Calculated properties

Task: estimate the PET-OMat-S (machine-learned potential) result for HfFe2BaO6 [#155] (remark: not the ground state).
Answer: lowest optical-branch frequency at the BZ center (negative for an imaginary mode) -237.0 cm⁻¹